We ran r2SCAN+rVV10 on cubic Pa3 Sb4 (I-43d, #220) and found that its density is 10.2 g/cm³.
We ran DFT (r2SCAN) on orthorhombic Ag3 F8 V1 (C222, #21) (remark: elastically unstable) and found that its density is 4.11 g/cm³.
We ran DFT (r2SCAN) on Y2CoNi3 (R-3m) and found that its density is 7.51 g/cm³.
We ran DFT (r2SCAN) on URhIn (P-62m) and found that its density is 11.8 g/cm³.
We ran DFT (r2SCAN) on monoclinic Ba4 Ga1 Ir1 (C2/c, #15) and found that its density is 5.65 g/cm³.
We ran DFT (r2SCAN) on monoclinic O24 Ti7 Zr5 (P2, #3) and found that its density is 4.95 g/cm³.
When orthorhombic Cu1 In1 S5 Sb2 (Cmc21, #36) is calculated with DFT (r2SCAN), the density is 4.82 g/cm³.
When KSrCrO4 (Pnma) is calculated with r2SCAN+U (remark: elastically unstable), the density is 3.79 g/cm³.
When monoclinic Cd3 Cl8 In2 (C2/m, #12) is calculated with r2SCAN+rVV10, the density is 3.74 g/cm³.
We ran DFT (r2SCAN) on rhombohedral Al2 Ba2 Pd1 (R-3m, #166) (remark: elastically unstable) and found that its density is 4.31 g/cm³.
Experimentally, YTaO4 (phase not stated) has a density of 7.5 g/cm³ (Nb-activated phosphor). When T-YTaO4 is calculated with DFT (r2SCAN) (remark: elastically unstable), the density is 7.49 g/cm³.
We ran DFT (r2SCAN) on CeFeSb2 (C2/m) and found that its density is 7.37 g/cm³.